DFT results

1. ordered InTe0.5S0.5 (Fmmm), +0.8% isotropic strain within the (001) plane: r²SCAN longest distance from Te to its first shell of neighbours 2.825 Å, strain normal to the (001) plane -0.605 %
2. monoclinic niobium ditelluride (C2/m), -0.8% isotropic strain within the (001) plane: r²SCAN+D3(BJ) longest distance from Te to its first shell of neighbours 2.913 Å, strain normal to the (001) plane 0.333 %
3. ordered CdS0.25Se0.25Te0.5 (Pm), +3% isotropic strain within the (001) plane: GGA-PBEsol longest distance from Te to its first shell of neighbours 2.866 Å, strain normal to the (001) plane -3.231 %
4. Sb4S3Te3 (C2/m), -1% biaxial strain in the (001) plane: r²SCAN+D3(BJ) longest distance from Te to its first shell of neighbours 3.084 Å, strain normal to the (001) plane 0.648 %
5. CdIn2Se2Te2 (C2), under uniaxial strain of +1.5% in the [100] direction: GGA-PBE longest distance from Te to its first shell of neighbours 2.858 Å, mean transverse strain -0.381 %
6. AuTe2Cl (Cmcm), P = 1 GPa: GGA-PBE longest distance from Te to its first shell of neighbours 2.808 Å, change in volume -3.292 %
7. 1T'-TaTe2 (C2/m), +0.8% biaxial strain in the (001) plane: PBE+D3(BJ) longest distance from Te to its first shell of neighbours 2.893 Å, strain normal to the (001) plane -0.238 %
8. PbMg2SeTe2 (Imm2), under uniaxial strain of -1% in the [010] direction: r²SCAN longest distance from Te to its first shell of neighbours 3.121 Å, mean transverse strain 0.385 %
9. WMoTe4 (Cm), at 2 GPa: PBE+D3(BJ) longest distance from Te to its first shell of neighbours 2.715 Å, change in volume -3.730 %
10. Ge2BiSbTe5 (Cm), +2% biaxial strain in the (010) plane: GGA-PBE longest distance from Te to its first shell of neighbours 3.623 Å, strain normal to the (010) plane -0.185 %
11. ordered Cd0.5Hg0.5Se0.5Te0.5 (Pmm2), -1% isotropic strain within the (001) plane: GGA-PBE longest distance from Te to its first shell of neighbours 2.840 Å, strain normal to the (001) plane 1.353 %
12. Pb3Sn3STe5 (Pmmm), under uniaxial strain of +0.75% in the [001] direction: r²SCAN longest distance from Te to its first shell of neighbours 3.280 Å, mean transverse strain -0.213 %
13. ordered PtSSe0.5Te0.5 (C2/m), under uniaxial strain of -1% in the [010] direction: r²SCAN+D3(BJ) longest distance from Te to its first shell of neighbours 2.683 Å, mean transverse strain 0.788 %
14. ordered W0.75Mo0.25Te2 (Pm), under uniaxial strain of +2.25% in the [001] direction: PBE+D3(BJ) longest distance from Te to its first shell of neighbours 2.816 Å, mean transverse strain -0.374 %
15. NbSnSe2Te2 (P2/m), -4.5% isotropic strain within the (001) plane: PBE+D3(BJ) longest distance from Te to its first shell of neighbours 2.968 Å, strain normal to the (001) plane 2.873 %
16. Cd5Hg2SeTe6 (Imm2), +3% biaxial strain in the (001) plane: r²SCAN longest distance from Te to its first shell of neighbours 2.872 Å, strain normal to the (001) plane -4.269 %